DFT results

When Hf2TiGeO8 (Cm) (+1% biaxial strain in (001), no Poisson relaxation) is calculated with DFT (r2SCAN), the mean in-plane stress, positive in tension is 4.051 GPa.
We ran DFT (LDA) on ordered Ge0.5Si2.5N4 (Pm) (ε_biax = -1.6% in the (010) plane) and found that its mean in-plane stress, positive in tension is -8.872 GPa.
We ran DFT-PBEsol on ordered Tl2CTe0.5Se0.25S0.25 (R3m) (+2% biaxial strain in (11-20), no Poisson relaxation) and found that its mean in-plane stress, positive in tension is 1.872 GPa.
We ran DFT-PBE on FeNi2TeO6 (R3) (ε_biax = -1% in the (0001) plane) (remark: not the ground state) and found that its mean in-plane stress, positive in tension is -2.990 GPa.
We ran DFT-PBEsol on MgNiCr4O8 (F-43m) (ε_biax = +2.4% in the (111) plane) and found that its mean in-plane stress, positive in tension is 6.724 GPa.
When α-tin monoxide (+2% biaxial strain in (001), no Poisson relaxation) is calculated with r²SCAN+D3(BJ), the mean in-plane stress, positive in tension is 3.752 GPa.
We ran DFT-PBE on ordered Hf0.5Zr0.5GeO4 (I-4) (ε_biax = +2% in the (001) plane) and found that its mean in-plane stress, positive in tension is 8.248 GPa.
When alpha-silicon nitride (P31c) (ε_biax = -1.6% in the (10-10) plane) is calculated with DFT-PBE, the mean in-plane stress, positive in tension is -7.568 GPa.
We ran DFT-PBEsol on Yb2RbTlS2Se2 (R3m) (-2.4% biaxial strain in the (0001) plane) and found that its mean in-plane stress, positive in tension is -1.728 GPa.
When LuGaO3 (P6_3/mmc) (ε_biax = -0.8% in the (11-20) plane) is calculated with DFT-PBE, the mean in-plane stress, positive in tension is -2.110 GPa.
We ran DFT-PBEsol on cubic perovskite SrNbO3 (Pm-3m) (-1.2% biaxial strain in the (001) plane) and found that its mean in-plane stress, positive in tension is -5.113 GPa.
When Ti4MoN5 (R-3m) (ε_biax = +1% in the (0001) plane) is calculated with DFT-PBE, the mean in-plane stress, positive in tension is 4.937 GPa.